Calculated properties

crystal, symmetry, case, method, remark, E_surf [J/m²]
(211)-oriented Hf₂ZrTa₂FeOs₆Ir₃Al₅ surface, P1, no spin, r²SCAN, may be polar, 3.05
(401̄)-oriented CuMg₂ScSe₄ surface, Cm, -, r²SCAN, -, 0.46
(001)-oriented LuMo(PO₄)₃ surface, P2₁/c, -, r²SCAN, may be polar, 1.09
Zr2MoC3, C2/m, (10-1) surface, r²SCAN, -, 1.42
LiBa2Ag16, R3m, (02-21) surface, r²SCAN, -, 0.82
(001)-oriented Bi₄Cu₄O₄S₅ surface, P2/m, -, r2SCAN+rVV10, -, 0.37
(102)-oriented Zr₄Fe₃RuGe₄ surface, P4̄2m, -, r²SCAN, -, 2.01
Ca7Mg16PtF48, Cm, (11-1) surface, r²SCAN, -, 0.67
(111)-oriented La₃GaO surface, Pm3̄m, -, r²SCAN, perhaps lowered by a distortion, 0.96
(001)-oriented AgCuIn₂Te₄ surface, I4̄2m, -, r2SCAN+rVV10, -, 0.49
Gd7HfV7SiO32, I222, (012) surface, r²SCAN, -, 1.63
(110)-oriented Rb₂LiLaH₆ surface, Fm3̄m, -, r²SCAN, perhaps lowered by a distortion, 0.19
(311̄)-oriented Ti₇CuAl₄ surface, Pm, -, r²SCAN, -, 1.81
(221)-oriented TaGa₂Si surface, Cmmm, -, GGA-PBEsol, perhaps lowered by a distortion, 0.85
(110)-oriented Mo₃Ga₃Si₂As surface, C2, -, r2SCAN+rVV10, -, 2.07
(001)-oriented GdAl₂₃GeSi₅O₄₈ surface, P1, -, r²SCAN, -, 1.07